Calculated properties

[DFT (r2SCAN)] PuNpLi2S4 (P2/m): magnitude of the spin contribution to the neptunium magnetic moment in the presence of SOC = 3.44 μ_B, magnitude of the spin contribution to the plutonium magnetic moment in the presence of SOC = 4.59 μ_B, net μ_spin (SOC) = 8.71 μB per formula unit
[DFT (r2SCAN)] Zn2Rh4MnHf (P4/mmm): magnitude of the spin contribution to the manganese magnetic moment in the presence of SOC = 3.86 μ_B
[DFT (r2SCAN)] PuAg2Na2Se4 (C2/m): magnitude of the spin contribution to the plutonium magnetic moment in the presence of SOC = 4.11 μ_B
[DFT (r2SCAN)] Pd5IrV2 (Amm2): magnitude of the spin contribution to the iridium magnetic moment in the presence of SOC = 0.16 μ_B
[DFT (r2SCAN)] CrPtYO6 (P-31c): magnitude of the spin contribution to the chromium magnetic moment in the presence of SOC = 1.43 μ_B, net μ_spin (SOC) = 1.07 μB per formula unit
[r2SCAN+rVV10] Cr4InAgTe8 (F-43m): magnitude of the spin contribution to the chromium magnetic moment in the presence of SOC = 3.17 μ_B, magnitude of the spin contribution to the tellurium magnetic moment in the presence of SOC = 0.14 μ_B, net μ_spin (SOC) = 12.06 μB per formula unit
[DFT (r2SCAN)] MnPt4Cu4 (I4/mmm): magnitude of the spin contribution to the manganese magnetic moment in the presence of SOC = 3.90 μ_B, net μ_spin (SOC) = 4.74 μB per formula unit
[r2SCAN+U] K3Ba2NpO6 (C2/m): magnitude of the spin contribution to the neptunium magnetic moment in the presence of SOC = 1.73 μ_B, net μ_spin (SOC) = 1.88 μB per formula unit